First-principles data

Calculations on AgAlSeS in I2<sub>1</sub>2<sub>1</sub>2<sub>1</sub> with LDA yield an energy of mixing ΔE<sub>mix</sub> (reference states: AgAlSe<sub>2</sub> and AgAlS<sub>2</sub>, both in space group I-42d) of 5.261 meV atom⁻¹.